DFT results

Formula  Symmetry  Theory  Result
C9H3N3  P21, no. 4  r2SCAN+rVV10  effective electron mass in the b direction 1.9 m₀; electron effective mass along c 2.0 m₀; a-axis electron effective mass 3.2 m₀
C9H15N3O6S  P-1  r2SCAN+rVV10  electron effective mass me* at 2° from a 1.3 m₀; effective mass mn* for electrons 9° away from [1−1−1] 16 m₀; effective mass mn* for electrons 9° away from [01−1] 38 m₀
Cs2HgRb2Sb2  R-3m, no. 166  r2SCAN+rVV10  electron effective mass in the ab plane 0.35 m₀; electron effective mass along c 0.22 m₀
Na2Sc2ZrSe6  C2/m  r2SCAN+rVV10  electron effective mass me* at 3° from a 0.49 m₀; effective electron mass in the b direction 0.62 m₀; effective mass of electrons at an angle of 3° to the normal of the ab plane 1.3 m₀
F6FeTl  P-31c, no. 163  r2SCAN+U  electron effective mass in the ab plane 0.87 m₀; electron effective mass along c 0.66 m₀
AgCuF6  P312  r²SCAN  electron effective mass in the ab plane 2.8 m₀; electron effective mass along c 1.9 m₀
B6BaEu6H2O26Si3  P6mm, no. 183  r²SCAN  electron effective mass in the ab plane 22 m₀
zinc orthovanadate  C2/c, no. 15  r²SCAN  effective mass mn* for electrons 9° away from [101] 3.1 m₀; effective mass mn* for electrons 7° away from [10−1] 3.5 m₀; effective electron mass in the b direction 6.2 m₀
B2Cs2O6U  R-3m, no. 166  r2SCAN+U  electron effective mass in the ab plane 2.1 m₀; electron effective mass along c 5.6 m₀
RbSn  I41/acd  r²SCAN  electron effective mass in the ab plane 0.45 m₀; electron effective mass along c 0.76 m₀
Cl8GeRb6  R-3, no. 148  r2SCAN+rVV10  electron effective mass in the ab plane 3.2 m₀; electron effective mass along c 3.5 m₀
Rb2Cd3(SO4)3(OH)2·2H2O  Cmc21, no. 36  r²SCAN  electron effective mass along c 0.49 m₀; effective electron mass in the b direction 0.56 m₀; a-axis electron effective mass 0.72 m₀